[GFN1-xTB (tight binding)] Ge5Si [Imm2], +1% equibiaxial strain in (001): lowest Γ-point phonon frequency excluding acoustic modes (imaginary reported as negative) = 66.34 cm^-1
[CHGNet 0.3.0 (machine-learned potential)] K3Cl2Br [P-3m1], (0001) biaxial strain, ε_∥ = +2%, ε_⊥ = 0: lowest Γ-point phonon frequency excluding acoustic modes (imaginary reported as negative) = 44.99 cm^-1
[PET-OMAD-S+D3(BJ) (machine-learned potential)] YGaN2 [Pmc21]: lowest Γ-point phonon frequency excluding acoustic modes (imaginary reported as negative) = 78.60 cm^-1
[MACE-MPA-0 (machine-learned potential)] SrAgAs [P63/mmc]: lowest Γ-point phonon frequency excluding acoustic modes (imaginary reported as negative) = 57.90 cm^-1
[PET-OMat-S (machine-learned potential)] NaCl-type sodium bromide, +3% equibiaxial strain in (001): lowest Γ-point phonon frequency excluding acoustic modes (imaginary reported as negative) = 88.72 cm^-1
[PET-OMat-S (machine-learned potential)] PdAuZn2Ge2 [R3m]: lowest Γ-point phonon frequency excluding acoustic modes (imaginary reported as negative) = 32.69 cm^-1
[SevenNet-l3i5 (machine-learned potential)] PbSi2CGe2 [Imm2]: lowest Γ-point phonon frequency excluding acoustic modes (imaginary reported as negative) = 70.85 cm^-1
[DFT-PBE] ZrGa2-type TiAl2, uniaxially strained by +2.25% along [001]: lowest Γ-point phonon frequency excluding acoustic modes (imaginary reported as negative) = 218.4 cm^-1
[PET-OMat-S (machine-learned potential)] CuMg [Pm-3m], +2.25% shear strain between [001] and [110]: lowest Γ-point phonon frequency excluding acoustic modes (imaginary reported as negative) = 224.9 cm^-1
[DFT-PBE] W2MoSi6 [C222], +1.6% equibiaxial strain in (100): lowest Γ-point phonon frequency excluding acoustic modes (imaginary reported as negative) = 141.9 cm^-1
[SevenNet-l3i5 (machine-learned potential)] Ag3Cu9Sn4 [Pm]: lowest Γ-point phonon frequency excluding acoustic modes (imaginary reported as negative) = 38.82 cm^-1
[DFT (LDA)] YScGaN3 [P3m1]: lowest Γ-point phonon frequency excluding acoustic modes (imaginary reported as negative) = 99.03 cm^-1, relative permittivity ε_r (electronic contribution, averaged over directions) = 9.838
[DFT-PBEsol] magnesium silicon arsenide [Pna21]: lowest Γ-point phonon frequency excluding acoustic modes (imaginary reported as negative) = 56.14 cm^-1, relative permittivity ε_r (electronic contribution, averaged over directions) = 10.18, polarization-averaged long-wavelength refractive index = 3.190
[DFT-PBEsol] ScY2AlO6 [R3]: lowest Γ-point phonon frequency excluding acoustic modes (imaginary reported as negative) = 156.6 cm^-1
[DFT-PBE] AsAlN2 [P3m1]: lowest Γ-point phonon frequency excluding acoustic modes (imaginary reported as negative) = 108.9 cm^-1
[PET-OMat-S+D3(BJ) (machine-learned potential)] thortveitite (scandium disilicate) [C2/m]: lowest Γ-point phonon frequency excluding acoustic modes (imaginary reported as negative) = 134.8 cm^-1
[rVV10] L12 NbRu3: lowest Γ-point phonon frequency excluding acoustic modes (imaginary reported as negative) = 136.9 cm^-1
[PET-OMat-S (machine-learned potential)] TiNb6N7 [R-3m]: lowest Γ-point phonon frequency excluding acoustic modes (imaginary reported as negative) = 68.69 cm^-1
[SevenNet-l3i5+D3(BJ) (machine-learned potential)] LuGa2AlO6 [Cm] (remark: doubtful: it relaxed to a cell whose proportions differ from the given one's by over 8%): lowest Γ-point phonon frequency excluding acoustic modes (imaginary reported as negative) = 91.91 cm^-1
[r²SCAN+D3(BJ)] cubic gallium phosphide, +2.4% equibiaxial strain in (001): lowest Γ-point phonon frequency excluding acoustic modes (imaginary reported as negative) = 360.6 cm^-1
[DFT-PBE] ordered Hf0.5Zr0.5Se2, nanosheet, ε_biax = +2% in plane: lowest Γ-point phonon frequency excluding acoustic modes (imaginary reported as negative) = 47.93 cm^-1
[MACE-MPA-0+D3(BJ) (machine-learned potential)] ordered Mg2Hf0.5Ti0.5S4 [P2221]: lowest Γ-point phonon frequency excluding acoustic modes (imaginary reported as negative) = 42.26 cm^-1
[PET-OMat-S (machine-learned potential)] NbV3O8 [Cmmm]: lowest Γ-point phonon frequency excluding acoustic modes (imaginary reported as negative) = -84.93 cm^-1
[DFT-r2SCAN] hcp yttrium, +2.4% equibiaxial strain in (0001): lowest Γ-point phonon frequency excluding acoustic modes (imaginary reported as negative) = 90.24 cm^-1